Calculated properties

r2SCAN gives IrNi4Y2Ge3 [No. 115] a L* value of 78, a colour parameter a* of 2, a b* value of 7 and a CIELAB chroma of 7.
r²SCAN+rVV10 predicts that La5GeSe4 [No. 87] has a L* value of 57, a colour parameter a* of 1, a b* value of 2 and a CIELAB chroma of 2.
r2SCAN predicts that Mg2Pd3Al2 [R-3m] has a L* value of 86, a colour parameter a* of 2, a b* value of 10 and a CIELAB chroma of 10.
r2SCAN gives MgMnB4 [P6/mmm] a L* value of 70, a colour parameter a* of -4, a b* value of -5 and a CIELAB chroma of 6.
r2SCAN predicts that Ga3IrSc3 [No. 12] has a L* value of 76, a colour parameter a* of 0.00, a b* value of 5 and a CIELAB chroma of 5.
r2SCAN gives Al3CuLa2 [No. 69] a L* value of 75, a colour parameter a* of 0.00, a b* value of -1 and a CIELAB chroma of 1.
r2SCAN predicts that Zn5Pd6Y [No. 65] has a L* value of 77, a colour parameter a* of 4, a b* value of 4 and a CIELAB chroma of 6.
r2SCAN gives BaAu4Al8Si [P4mm] a L* value of 68, a colour parameter a* of 5, a b* value of -12 and a CIELAB chroma of 13.
r2SCAN gives AuRhNi2Sc4 [No. 166] a L* value of 68, a colour parameter a* of 7, a b* value of 8 and a CIELAB chroma of 11.
r²SCAN+rVV10 gives Pb2Ba6NF [No. 225] a L* value of 70, a colour parameter a* of 0.00, a b* value of 4 and a CIELAB chroma of 4.
r²SCAN+rVV10 gives La4GeTeSe2 [P2/m] a L* value of 59, a colour parameter a* of 1, a b* value of 0.00 and a CIELAB chroma of 1.
r2SCAN gives Cu2LaCa [No. 11] a L* value of 81, a colour parameter a* of -1, a b* value of 11 and a CIELAB chroma of 11.
r2SCAN gives AuAgSr2 [No. 26] a L* value of 79, a colour parameter a* of 4, a b* value of 5 and a CIELAB chroma of 6.
r2SCAN gives AgCu3Sr2P4 [No. 115] a L* value of 60, a colour parameter a* of 12, a b* value of -7 and a CIELAB chroma of 14.
r2SCAN gives RhPd3Te2 [No. 72] a L* value of 77, a colour parameter a* of 4, a b* value of 7 and a CIELAB chroma of 8.
r2SCAN gives Ni3Pd2In8 [Cmmm] a L* value of 77, a colour parameter a* of 0.00, a b* value of -6 and a CIELAB chroma of 6.
r²SCAN+rVV10 predicts that AuSb3 [No. 166] has a L* value of 95, a colour parameter a* of 0.00, a b* value of 0.00 and a CIELAB chroma of 0.00.
r2SCAN predicts that Ga3AgY2 [No. 194] has a L* value of 76, a colour parameter a* of 2, a b* value of 1 and a CIELAB chroma of 3.
r2SCAN gives Pd2NbTaB2 [No. 38] a L* value of 79, a colour parameter a* of -2, a b* value of 2 and a CIELAB chroma of 2.
r2SCAN gives SnPdMgSc [No. 216] a L* value of 68, a colour parameter a* of 12, a b* value of -6 and a CIELAB chroma of 14.
r2SCAN gives ZnPd2Mg8 [No. 8] a L* value of 90, a colour parameter a* of -1, a b* value of 1 and a CIELAB chroma of 2.
r2SCAN gives Ga3Pd2Ba3 [No. 63] a L* value of 76, a colour parameter a* of 3, a b* value of 3 and a CIELAB chroma of 4.
r2SCAN gives Al2Pd5Mg [No. 55] a L* value of 84, a colour parameter a* of 0.00, a b* value of 8 and a CIELAB chroma of 8.
r2SCAN predicts that LaMg3Co [P21/m] has a L* value of 83, a colour parameter a* of 0.00, a b* value of 1 and a CIELAB chroma of 1.
r2SCAN predicts that Pd3Ba2P3 [No. 71] has a L* value of 66, a colour parameter a* of 2, a b* value of -1 and a CIELAB chroma of 2.
r2SCAN predicts that L12 Ir3Nb has a L* value of 83, a colour parameter a* of 1, a b* value of -2 and a CIELAB chroma of 2.
r2SCAN gives PdTi3O [No. 63] a L* value of 81, a colour parameter a* of 1, a b* value of 6 and a CIELAB chroma of 6.
r2SCAN predicts that AgMg11La [No. 12] has a L* value of 89, a colour parameter a* of 3, a b* value of 1 and a CIELAB chroma of 3.
r²SCAN+U gives Ti4Zn3LaO12 [No. 204] a L* value of 48, a colour parameter a* of -1, a b* value of -6 and a CIELAB chroma of 6.
r2SCAN predicts that CaIn3 [I4/mmm] has a L* value of 90, a colour parameter a* of -1, a b* value of 3 and a CIELAB chroma of 3.
r2SCAN gives InLa2F2 [No. 139] a L* value of 66, a colour parameter a* of -3, a b* value of -5 and a CIELAB chroma of 6.
r2SCAN gives MgAg5 [P-62m] a L* value of 96, a colour parameter a* of -1, a b* value of 2 and a CIELAB chroma of 2.